DFT results

Calculations on Ba3MgFe2O9 [P-3m1, #164] with HSE06 yield a magnetic moment per atom of 0.00 μB/atom.
Calculations on Ge7S2SeTe4 [R3m, #160] ((0001) biaxial strain, ε = +0.8%) with OFR2 yield a calculated minimum direct energy gap of 0.683 eV.